First-principles data

crystal  space group  system  functional  remark  lowest q = 0 optical phonon frequency ν_opt (minus sign if imaginary) [cm-1]
MnIr3Al2  P-3m1, #164  -  PET-OMat-S (machine-learned potential)  -  130.0
HoLa2O4Cl  P4/mmm  -  SevenNet-0 (machine-learned potential)  -  25.59
YRhZn4  F-43m  -  MACE-MPA-0 (machine-learned potential)  -  87.79
Pt4NiAl2Ru3  Amm2, #38  -  MACE-MPA-0 (machine-learned potential)  -  65.61
CoAl8  I4/mmm, #139  -  PET-OMat-S (machine-learned potential)  -  86.03
InGaAlP3  P3m1, #156  at the lattice parameters of InGaAlAs3  r²SCAN  -  70.90
LiScHfCoCu2Al3  Pm, #6  -  PET-OMat-S (machine-learned potential)  -  98.29
ScSe4  P4/mcc, #124  -  MACE-MPA-0 (machine-learned potential)  -  54.56
KLi2LaBi2  P-3m1, #164  -  r²SCAN  -  62.06
Pt3Ni4  R3, #146  -  PET-OMat-S (machine-learned potential)  -  99.99
Na2Cu2CaBi2  R-3m, #166  -  PBEsol  -  44.28
Ti5FeZn4  P4/mmm  -  SevenNet-l3i5 (machine-learned potential)  doubtful: it relaxed to a cell whose proportions differ from the given one's by over 8%  -65.84